{"compound": "cesium silver antimony chloride double perovskite", "system": "[110], [001] shear strain component = +1.8%", "method": "BLYP", "remark": "doubtful", "hole mass (harmonic mean over directions) [m_e]": 0.492}
{"compound": "Sr2HfSnO6", "space_group": "P4/mmm", "system": "at 5 GPa", "method": "PBEsol", "remark": "doubtful", "hole mass (harmonic mean over directions) [m_e]": 1.248}
{"compound": "trigonal SnGeO₄", "space_group": "P321", "method": "r2SCAN", "hole mass (harmonic mean over directions) [m_e]": 1.558}
{"compound": "trigonal InAl₃N₄", "space_group": "P3m1", "method": "PBE", "hole mass (harmonic mean over directions) [m_e]": 0.715}